First-principles data

In-Ga-O in the amorphous phase (In:Ga at. ratio 2:1), In atom (bonded to 7 O; to 6 O without the defect; 3.65 Å from the defect) at interstitial H (charge -1; as a hydroxyl; nearest metals In at 2.6 Å, In at 2.6 Å, In at 2.8 Å, In at 2.9 Å and In at 3.3 Å) by r²SCAN (remark: such values missed their lab check, which had only other elements; a learned potential made the glass; metals trap two of the electrons, and in HSE06 such forms are almost never as stable as charge +1) -> ¹¹⁵In quadrupole coupling C_Q (eQV_zz/h) -224 MHz, electric field gradient asymmetry parameter 0.89
In-Zn-O in the amorphous phase (In:Zn at. ratio 2:1), In atom (bonded to 6 O at 2.14 to 2.42 Å), defect-free, quenched sample 8 by r²SCAN (remark: such values missed their lab check, which had only other elements; a learned potential made the glass) -> ¹¹⁵In quadrupole coupling C_Q (eQV_zz/h) 214 MHz, electric field gradient asymmetry parameter 0.81
In-Zn-O in the amorphous phase (In:Zn at. ratio 5:1), In atom (bonded to 5 O; 3.69 Å from the defect) at an O vacancy holding two H (charge 0; as two H on metals; the missing O was bonded to 3 In; nearest metals In at 2.0 Å, In at 2.3 Å, In at 2.5 Å, Zn at 2.9 Å and In at 3.4 Å) by LAK on r2SCAN geometries (remark: such values missed their lab check, which had only other elements; a learned potential made the glass) -> ¹¹⁵In quadrupole coupling C_Q (eQV_zz/h) 118 MHz
amorphous oxide with a metal composition of In:Ga:Zn = 10:1:1, In atom (bonded to 5 O at 2.07 to 2.31 Å), defect-free, quenched sample 7 by r²SCAN (remark: such values missed their lab check, which had only other elements; a learned potential made the glass) -> ¹¹⁵In quadrupole coupling C_Q (eQV_zz/h) -169 MHz, electric field gradient asymmetry parameter 0.55